Computed values

r²SCAN + spin-orbit coupling gives SrIn2S4 in Fddd a spin-orbit-induced spin splitting in the valence band of 0.00 meV, a valence-band spin-splitting coefficient α of 0.00 eV Å, a conduction band spin-splitting energy of 0.00 meV and a CB spin-splitting coefficient α of 0.00 eV Å.
r²SCAN + spin-orbit coupling predicts that orthorhombic K2Al2O(OH)6 in Aea2 has a spin-orbit-induced spin splitting in the valence band of 0.00 meV and a conduction band spin-splitting energy of 0.00 meV.
r²SCAN + spin-orbit coupling predicts that KMg3Pd(AsO4)3 in C2/c has a spin-orbit-induced spin splitting in the valence band of 0.00 meV, a valence-band spin-splitting coefficient α of 0.00 eV Å, a conduction band spin-splitting energy of 0.00 meV and a CB spin-splitting coefficient α of 0.00 eV Å.
r²SCAN + spin-orbit coupling predicts that triclinic C8H8O4Zn in P-1 has a spin-orbit-induced spin splitting in the valence band of 0.00 meV, a valence-band spin-splitting coefficient α of 0.00 eV Å, a conduction band spin-splitting energy of 0.00 meV and a CB spin-splitting coefficient α of 0.00 eV Å.
r²SCAN + spin-orbit coupling predicts that alpha-SrGe(PO4)2 has a spin-orbit-induced spin splitting in the valence band of 0.00 meV, a valence-band spin-splitting coefficient α of 0.00 eV Å, a conduction band spin-splitting energy of 0.00 meV and a CB spin-splitting coefficient α of 0.00 eV Å.
r²SCAN + spin-orbit coupling predicts that monoclinic CaMg3Ta2N6 in C2/m has a spin-orbit-induced spin splitting in the valence band of 0.00 meV, a valence-band spin-splitting coefficient α of 0.00 eV Å, a conduction band spin-splitting energy of 0.00 meV and a CB spin-splitting coefficient α of 0.00 eV Å.
r²SCAN + spin-orbit coupling predicts that monoclinic Na4P4O12·4H2O has a spin-orbit-induced spin splitting in the valence band of 0.00 meV, a valence-band spin-splitting coefficient α of 0.00 eV Å, a conduction band spin-splitting energy of 0.00 meV and a CB spin-splitting coefficient α of 0.00 eV Å.
r²SCAN + spin-orbit coupling predicts that trigonal Ra3Sc2UO9 in P-3m1 has a spin-orbit-induced spin splitting in the valence band of 0.00 meV, a valence-band spin-splitting coefficient α of 0.00 eV Å, a conduction band spin-splitting energy of 0.00 meV and a CB spin-splitting coefficient α of 0.00 eV Å.
r²SCAN + spin-orbit coupling predicts that rhombohedral C9H27Ge4 in R-3 has a spin-orbit-induced spin splitting in the valence band of 0.00 meV, a valence-band spin-splitting coefficient α of 0.00 eV Å, a conduction band spin-splitting energy of 0.00 meV and a CB spin-splitting coefficient α of 0.00 eV Å.
r²SCAN + spin-orbit coupling gives monoclinic ordered Cs0.5K1.5ZnSn in Pm a spin-orbit-induced spin splitting in the valence band of 8 meV and a conduction band spin-splitting energy of 3 meV.
r²SCAN + spin-orbit coupling predicts that LiAg2VO4 in I-4 has a spin-orbit-induced spin splitting in the valence band of 50 meV and a conduction band spin-splitting energy of 0.00 meV.
r²SCAN + spin-orbit coupling gives marcasite FeS2 in Pnnm a spin-orbit-induced spin splitting in the valence band of 0.00 meV, a valence-band spin-splitting coefficient α of 0.00 eV Å, a conduction band spin-splitting energy of 0.00 meV and a CB spin-splitting coefficient α of 0.00 eV Å.
r²SCAN + spin-orbit coupling predicts that monoclinic Na4AlSbO6 in C2 has a spin-orbit-induced spin splitting in the valence band of 1 meV and a conduction band spin-splitting energy of 0.00 meV.
r²SCAN + spin-orbit coupling predicts that orthorhombic Ca2PbSe3 in Immm has a spin-orbit-induced spin splitting in the valence band of 0.00 meV, a valence-band spin-splitting coefficient α of 0.00 eV Å, a conduction band spin-splitting energy of 0.00 meV and a CB spin-splitting coefficient α of 0.00 eV Å.
r²SCAN + spin-orbit coupling gives monoclinic RbScSiO4 in P21/m a spin-orbit-induced spin splitting in the valence band of 0.00 meV, a valence-band spin-splitting coefficient α of 0.00 eV Å, a conduction band spin-splitting energy of 0.00 meV and a CB spin-splitting coefficient α of 0.00 eV Å.
r²SCAN + spin-orbit coupling predicts that AgAuAl2Te4 in I-42m has a spin-orbit-induced spin splitting in the valence band of 2 meV, a valence-band spin-splitting coefficient α of 0.19 eV Å, a conduction band spin-splitting energy of 5 meV and a CB spin-splitting coefficient α of 0.46 eV Å.